DFT results

Co$_{2}$Al$_{2}$SiGe (space group Imma, orthorhombic) was studied in PBEsol, where its CoAlGe–CoAlSi mixing energy (P4/nmm endmembers as reference) equals 4.101 meV atom⁻¹, its Poisson's ratio (Hill) equals 0.263, its longitudinal wave speed c$_{L}$ in a polycrystal equals 6.433 km s⁻¹, its transverse sound velocity v$_{t}$ of the polycrystalline aggregate equals 3.651 km s⁻¹ and its Θ$_{D}$ (elastic) equals 508.1 K.